Simulation summary

1. clean α-Al₂O₃(0001) surface, band of the C-H stretch of CH3 bonded to N (the lower in wavenumber of 2 such; 4 modes per cell) at the reacting site after the step SiMe2(NMe2)2 → SiMe2(NMe2)* + NMe2*, 1.4 nm² cell: r2SCAN+rVV10 (remark: other bonds also changed, which the equation doesn't show; the product may have lower forms) mean bond distance of the stretching bonds 1.107 Å, Cartesian interatomic force constant along the bond 25.7 eV/Å²
2. pristine Ru(0001) slab, band of the C-C stretch of CH bonded to two C and Ru (mixed with the bend of CH bonded to two C and Ru; the 2nd highest in wavenumber of 5 such; 2 modes per cell) at the reacting site after the step RuCp2 → Ru(C5H5)* + C5H5*, 1.0 nm² cell: DFT-PBEsol (remark: the product may have lower forms) mean bond distance of the stretching bonds 1.461 Å
3. α-cristobalite SiO2(101) with 4.9 single silanols per nm², band of the Si-O stretch of OH bonded to Hf and Si (mixed with the torsion of OH bonded to Si; 2 modes per cell) at the reacting site before the step Hf-O-H* + InMe3 → Hf-O-InMe2* + CH4 (earlier: HfCl4 binds at O-H and loses Cl as HCl, then H2O replaces the grafted group's Cl with OH, releasing HCl (three times)), 1.6 nm² cell: rev-vdW-DF2 mean bond distance of the stretching bonds 1.682 Å
4. InGaZnO₄ (amorphous, surface OH: 6.9 nm⁻²), band of the Ga-O stretch of O bonded to Ga and Si (mixed with the antisymmetric Si-Cl stretch of Cl bonded to Si; Si-Cl stretch of Cl bonded to Si; one mode per cell) at the reacting site after the step O-H* + Si2Cl6 → O-Si(SiCl3)Cl2* + HCl (SiCl3 = trichlorosilyl), 1.2 nm² cell: r2SCAN+rVV10 (remark: one small patch, and a learned potential made the glass; the product may have lower forms) mean bond distance of the stretching bonds 1.814 Å, Cartesian interatomic force constant along the bond 15.3 eV/Å², relative weight of the specified vibration in the band 32 %
5. (1̄11) facet of monoclinic HfO₂ hydroxylated to 2.3 terminal and 2.3 bridging OH sites per nm², band of the Hf-O stretch of OH bonded to two Hf (mixed with the antisymmetric Hf-O stretch of O bonded to four Hf; antisymmetric Hf-O stretch of O bonded to C and two Hf; one mode per cell) at the reacting site after the step O-H* + Hf(OMe)4 → O-Hf(OMe)3* + MeOH, 1.3 nm² cell: DFT-PBEsol (remark: the product may have lower forms) mean bond distance of the stretching bonds 2.097 Å
6. β-Si₃N₄(101̄0) surface terminated with 4.5 NH₂ and 4.5 NH per nm², band of the symmetric N-H stretch of NH2 bonded to Si (2 modes per cell) at the reacting site after the step N-H* + HfCl4 → N-HfCl3* + HCl, 1.3 nm² cell: r2SCAN+rVV10 (remark: the product may have lower forms) mean bond distance of the stretching bonds 1.011 Å, Cartesian interatomic force constant along the bond 42.1 eV/Å²
7. pristine Mo(110) slab, band of the antisymmetric Mo-B stretch of B bonded to four Mo (mixed with the antisymmetric stretch of H bonded to B and Mo; one mode per cell) at the reacting site after the step BH3 → BH2* + H*, 1.1 nm² cell: DFT-PBEsol (remark: the product may have lower forms) mean bond distance of the stretching bonds 2.137 Å